DFT results

a-InGaZnO4 at a low density of 5.24 g/cm³, Zn atom (bonded to 4 O; 3.64 Å from the defect) at interstitial H (charge +1; as a hydroxyl; nearest metals In at 2.6 Å, In at 2.7 Å, In at 2.7 Å, Zn at 2.7 Å and Zn at 3.6 Å) by r²SCAN (remark: such values missed their lab check; a learned potential made the glass; the sign means little, as η is near 1) → ⁶⁷Zn C_Q 24.1 MHz, quadrupolar asymmetry parameter ηQ 0.96
amorphous In-Zn oxide (In:Zn = 1:2), Zn atom (bonded to 4 O at 1.92 to 2.13 Å), defect-free, quenched sample 2 by LAK on r2SCAN geometries (remark: such values missed their lab check; a learned potential made the glass) → ⁶⁷Zn C_Q 41.5 MHz
amorphous In-Ga-Zn oxide (In:Ga:Zn = 4:2:3), Zn atom (bonded to 4 O; 3.92 Å from the defect) at interstitial H (charge -1; as H on metal; nearest metals In at 1.8 Å, In at 2.0 Å, Ga at 2.1 Å, In at 2.6 Å and In at 3.5 Å) by r²SCAN (remark: such values missed their lab check; a learned potential made the glass; usually not the lowest form at this charge) → ⁶⁷Zn C_Q -17.7 MHz, quadrupolar asymmetry parameter ηQ 0.17
amorphous gallium zinc oxide with an atomic Ga:Zn ratio of 1:5, Zn atom (bonded to 4 O; 2.63 Å from the defect) at interstitial H (charge -1; as a hydroxyl; nearest metals Zn at 2.4 Å, Zn at 2.4 Å, Zn at 2.6 Å, Zn at 2.6 Å and Zn at 3.3 Å) by LAK on r2SCAN geometries (remark: such values missed their lab check; a learned potential made the glass; it may ionize in a larger cell; metals trap two of the electrons, and in HSE06 such forms are almost never as stable as charge +1; includes a lasting rearrangement of the glass) → ⁶⁷Zn C_Q -20.1 MHz
amorphous indium gallium zinc oxide with an atomic ratio of In:Ga:Zn = 2:1:2, Zn atom (bonded to 4 O at 1.90 to 2.08 Å) (the lower in coupling of 2 such), defect-free, quenched sample 4 by HSE06 on r2SCAN geometries (remark: such values missed their lab check; a learned potential made the glass; the sign means little, as η is near 1) → ⁶⁷Zn C_Q -26.2 MHz
amorphous gallium zinc oxide with an atomic Ga:Zn ratio of 2:1, Zn atom (bonded to 4 O; 3.07 Å from the defect) at an O vacancy holding one H (charge +1; as H on metal; the missing O was bonded to 2 Ga and 1 Zn; nearest metals Ga at 1.8 Å, Zn at 2.0 Å, Ga at 2.5 Å, Zn at 3.1 Å and Ga at 3.3 Å) by LAK on r2SCAN geometries (remark: such values missed their lab check; a learned potential made the glass; the sign means little, as η is near 1) → ⁶⁷Zn C_Q -34.6 MHz
amorphous Ga-Zn oxide (Ga:Zn = 1:2), Zn atom (bonded to 4 O; 2.50 Å from the defect) at interstitial H (charge -1; as a hydroxyl; nearest metals Ga at 2.4 Å, Zn at 2.5 Å, Zn at 2.5 Å, Zn at 2.6 Å and Zn at 3.0 Å) by HSE06 on r2SCAN geometries (remark: such values missed their lab check; a learned potential made the glass; it may ionize in a larger cell; metals trap two of the electrons, and in HSE06 such forms are almost never as stable as charge +1) → ⁶⁷Zn C_Q 20.1 MHz
amorphous indium zinc oxide with an atomic In:Zn ratio of 1:1, Zn atom (bonded to 4 O; 2.75 Å from the defect) at interstitial H (charge -1; as a hydroxyl; nearest metals Zn at 2.5 Å, Zn at 2.5 Å, Zn at 2.6 Å, In at 2.6 Å and In at 2.6 Å) by HSE06 on r2SCAN geometries (remark: such values missed their lab check; a learned potential made the glass; metals trap two of the electrons, and in HSE06 such forms are almost never as stable as charge +1) → ⁶⁷Zn C_Q 41.5 MHz
amorphous indium gallium zinc oxide with an atomic ratio of In:Ga:Zn = 1:1:4, Zn atom (bonded to 4 O at 1.95 to 2.07 Å), defect-free, quenched sample 3 by r2SCAN with semicore states (remark: such values missed their lab check; a learned potential made the glass) → ⁶⁷Zn C_Q 48.7 MHz
amorphous indium gallium zinc oxide with an atomic ratio of In:Ga:Zn = 5:1:6, Zn atom (bonded to 5 O at 1.89 to 2.49 Å), defect-free, quenched sample 3 by HSE06 on r2SCAN geometries (remark: such values missed their lab check; a learned potential made the glass) → ⁶⁷Zn C_Q 33.2 MHz
amorphous indium gallium zinc oxide with an atomic ratio of In:Ga:Zn = 2:1:1, Zn atom (bonded to 4 O at 1.89 to 2.08 Å), defect-free, quenched sample 7 by LAK on r2SCAN geometries (remark: such values missed their lab check; a learned potential made the glass) → ⁶⁷Zn C_Q -26.3 MHz
amorphous In-Ga-Zn oxide (In:Ga:Zn = 3:1:1), Zn atom (bonded to 4 O; 3.27 Å from the defect) at an O vacancy holding two H (charge 0; as two H on metals; the missing O was bonded to 3 In and 1 Ga; nearest metals Ga at 1.8 Å, In at 2.3 Å, In at 2.7 Å, In at 2.7 Å and In at 3.4 Å) by HSE06 on r2SCAN geometries (remark: such values missed their lab check; a learned potential made the glass) → ⁶⁷Zn C_Q 29.3 MHz
amorphous In-Ga-Zn oxide (In:Ga:Zn = 1:3:2), Zn atom (bonded to 4 O at 1.92 to 2.11 Å), defect-free, quenched sample 2 by r²SCAN (remark: such values missed their lab check; a learned potential made the glass) → ⁶⁷Zn C_Q 27.5 MHz, quadrupolar asymmetry parameter ηQ 0.77
amorphous indium zinc oxide with an atomic In:Zn ratio of 1:3, Zn atom (bonded to 4 O at 1.91 to 2.05 Å), defect-free, quenched sample 1 by r²SCAN (remark: such values missed their lab check; a learned potential made the glass) → ⁶⁷Zn C_Q 21.6 MHz, quadrupolar asymmetry parameter ηQ 0.72
amorphous indium gallium zinc oxide with an atomic ratio of In:Ga:Zn = 1:1:2, Zn atom (bonded to 4 O at 1.88 to 2.06 Å), defect-free, quenched sample 1 by LAK on r2SCAN geometries (remark: such values missed their lab check; a learned potential made the glass) → ⁶⁷Zn C_Q 23.9 MHz
amorphous indium gallium zinc oxide with an atomic ratio of In:Ga:Zn = 1:2:1, Zn atom (bonded to 4 O; 3.18 Å from the defect) at an O vacancy (charge +2; the missing O was bonded to 1 In and 2 Ga; nearest metals In at 1.8 Å, Ga at 2.1 Å, Ga at 2.9 Å, Zn at 3.2 Å and Ga at 3.3 Å) by r²SCAN (remark: such values missed their lab check; a learned potential made the glass) → ⁶⁷Zn C_Q -15.4 MHz, quadrupolar asymmetry parameter ηQ 0.69
amorphous indium zinc oxide with an atomic In:Zn ratio of 1:5, Zn atom (bonded to 4 O at 1.96 to 2.12 Å), defect-free, quenched sample 1 by LAK on r2SCAN geometries (remark: such values missed their lab check; a learned potential made the glass) → ⁶⁷Zn C_Q -15.9 MHz
amorphous indium gallium zinc oxide with an atomic ratio of In:Ga:Zn = 3:1:2, Zn atom (bonded to 4 O and 1 H; to 4 O without the defect; 1.84 Å from the defect) at an O vacancy holding two H (charge 0; as two H on metals; the missing O was bonded to 2 In, 1 Ga and 1 Zn; nearest metals In at 2.1 Å, In at 2.1 Å, Ga at 2.3 Å, Zn at 2.8 Å and Ga at 3.3 Å) by HSE06 on r2SCAN geometries (remark: such values missed their lab check; a learned potential made the glass; includes a lasting rearrangement of the glass) → ⁶⁷Zn C_Q -35.5 MHz
amorphous indium gallium zinc oxide with an atomic ratio of In:Ga:Zn = 1:3:6, Zn atom (bonded to 5 O; to 6 O without the defect; 3.47 Å from the defect) at an O vacancy holding one H (charge +1; as H on metal; the missing O was bonded to 2 In, 1 Ga and 1 Zn; nearest metals In at 1.8 Å, Zn at 2.2 Å, Ga at 2.2 Å, In at 2.5 Å and Zn at 3.4 Å) by r²SCAN (remark: such values missed their lab check; a learned potential made the glass; includes a lasting rearrangement of the glass) → ⁶⁷Zn C_Q -21.8 MHz, quadrupolar asymmetry parameter ηQ 0.71
amorphous indium gallium zinc oxide with an atomic ratio of In:Ga:Zn = 4:1:1, Zn atom (neighbours O at 1.93, 1.95, 2.18 and 2.19 Å; H at 1.90 Å; nearest metal In at 2.76 Å; 1.9 Å from the defect) at an O vacancy holding two H (charge +2; as one H on metal and a hydroxyl; the missing O was bonded to 3 In and 1 Zn; nearest metals Zn at 1.9 Å, In at 2.1 Å, In at 2.2 Å, In at 2.4 Å and In at 3.6 Å) by r²SCAN (remark: such values missed their lab check; a learned potential made the glass) → ⁶⁷Zn C_Q 29.1 MHz, quadrupolar asymmetry parameter ηQ 0.69
amorphous gallium zinc oxide with an atomic Ga:Zn ratio of 1:1, Zn atom (neighbours O at 1.81, 1.90 and 1.90 Å; nearest metal Zn at 2.92 Å; 2.35 Å from the defect) at an O vacancy (charge +2; the missing O was bonded to 1 Ga and 3 Zn; nearest metals Zn at 2.0 Å, Zn at 2.3 Å, Zn at 2.5 Å, Ga at 3.2 Å and Ga at 3.2 Å) by LAK on r2SCAN geometries (remark: such values missed their lab check; a learned potential made the glass; includes a lasting rearrangement of the glass) → ⁶⁷Zn C_Q 56.2 MHz, quadrupolar asymmetry parameter ηQ 0.45
amorphous indium gallium zinc oxide with an atomic ratio of In:Ga:Zn = 2:3:1, Zn atom (bonded to 4 O; 3.48 Å from the defect) at an O vacancy (charge +2; the missing O was bonded to 1 In and 2 Ga; nearest metals Ga at 2.2 Å, In at 2.3 Å, Ga at 2.4 Å, Ga at 3.4 Å and Zn at 3.5 Å) by r²SCAN (remark: such values missed their lab check; a learned potential made the glass) → ⁶⁷Zn C_Q 29.0 MHz, quadrupolar asymmetry parameter ηQ 0.49